Simulation summary

## Hf7W(P2O7)8 in P1
r2SCAN results
remark: the magnetic order is undecided
maximum on-site magnetic moment: 0.91 μ_B
spontaneous magnetization: 0.02 T
ferromagnetic stabilization energy relative to the lowest competing magnetic order: 0.0 meV per magnetic atom

## Hg8Cd7IrTe8Se8 in P1
r²SCAN+rVV10 results
maximum on-site magnetic moment: 0.49 μ_B
spontaneous magnetization: 0.01 T